Calculated properties

At the HSE06 level, InGa2Si (No. 47) (lattice fixed to that of InGa2Al) (remark: doubtful: the k-mesh, or the interpolation on it, may be too coarse) shows a density of states within about 0.2 eV of the Fermi level of 0.408 states/eV per atom and a mean Fermi velocity of 9.458 10⁵ m/s.
At the r2SCAN level, L10 AuCu ([100] axis strained by +2%, remaining dimensions unchanged) (remark: without LO-TO splitting) shows a highest zone-center phonon frequency of 181 cm⁻¹.
At the r2SCAN level, ordered Ge0.75Si0.25 (No. 115) shows a theoretical band gap of 0.54 eV.
At the PBEsol level, Ca4Au4BiSb3 (P-43m) shows a bulk modulus of 64 GPa.
According to optPBE-vdW, PbSiO3 (No. 221) (remark: without LO-TO splitting) has a highest zone-center phonon frequency of 528 cm⁻¹.
At the LDA level, Nb2RuMo (No. 12) shows a density of states within about 0.2 eV of the Fermi level of 0.724 states/eV per atom and a mean Fermi velocity of 5.453 10⁵ m/s.
At the PBEsol level, Be3Zn3SeTe5 (P3m1) (remark: without LO-TO splitting) shows a highest zone-center phonon frequency of 511 cm⁻¹.
At the HSE06 level, Ba2Ta2Se2OF2 (I4/mmm) (on the lattice of Ba2V2Se2OF2) shows a density of states within about 0.2 eV of the Fermi level of 0.251 states/eV per atom.
At the r2SCAN level, ordered Eu5Mg0.5Cd0.5 (No. 139) shows a volume of 38.6 Å³ per atom.
According to PBEsol, Mo2Ru3Ni (No. 187) (shear strain of +2.25% between the [11-20] and [1-100] directions) has a density of states within about 0.2 eV of the Fermi level of 1.158 states/eV per atom, a spin polarisation near the Fermi level of -8.41 %, a largest spin moment on one atom of 0.202 μB, an energy relative to the unstrained cell of 2.536 meV/atom and a shear stress of 2.584 GPa.
At the vdW-DF-cx level, Zr3S4Te2 (P-3m1) (at 1.5 GPa) shows a density of states within about 0.2 eV of the Fermi level of 0.256 states/eV per atom.
At the rev-vdW-DF2 level, Au2Pd2SnSb (No. 160) (lattice fixed to that of Au2In2SnSb) shows a density of states within about 0.2 eV of the Fermi level of 0.523 states/eV per atom.
According to PET-OMat-S (machine-learned potential), Sn5Ge4Pb3 (No. 8) has a lowest optical phonon at the zone centre (negative if imaginary) of 16.81 cm⁻¹.
According to PBEsol, ordered Ba0.5Sr0.5Cu2O2 (No. 119) has a mean electronic relative permittivity of 6.172 and a long-wavelength refractive index (mean over directions) of 2.484.
At the PBEsol level, Ba2SrH3O3Br3 (No. 146) shows a static dielectric constant of 10.0.
According to HSEsol, ReIr5 (No. 65) ((001) in-plane biaxial strain of +1.5%) has a volume of 14.1 Å³ per atom.
According to HSE06, Pd6InSb (No. 187) has a theoretical band gap of 0.00 eV.
According to LDA, PdIn6 (No. 123) has a density of states within about 0.2 eV of the Fermi level of 0.468 states/eV per atom.
According to r2SCAN+SOC, NiAs-type NbS (No. 194) has a theoretical band gap of 0.00 eV.
According to optPBE-vdW, Ta2NbOs3Rh6 (C2/m) has a volume of 15.0 Å³ per atom.
At the AFQMC level, CsLiSO4 (F-43m) shows a cohesive energy of 4.404 eV/atom.
At the LDA level, PdCu2In (No. 123) shows a volume of 13.9 Å³ per atom.
According to HSE06, MgSc2Zr (No. 123) has a density of states within about 0.2 eV of the Fermi level of 0.721 states/eV per atom, a mean Fermi velocity of 3.017 10⁵ m/s, a shear modulus (Hill average) of 38.02 GPa, a Young's modulus (Hill average) of 94.22 GPa, an elastic constant C11 of 128.5 GPa and an elastic constant C12 of 9.50 GPa.
At the SevenNet-0 (machine-learned potential) level, Sr6Ag3AlSn2 (C2) (+1% uniaxial strain along [001]) shows a volume of 34.5 Å³ per atom.